First-principles data

With revTPSS, we obtain for monoclinic Bi2PbTe2Se2 (P2/m) (+3% axial strain along [100] at fixed cross-section) a theoretical lowest direct band-gap energy E_dir of 0.489 eV.
Calculations on monoclinic C4HN5 (P2_1/c) (uniaxial [100] strain of +1%) with evGW0@r²SCAN yield a theoretical lowest direct band-gap energy E_dir of 7.231 eV.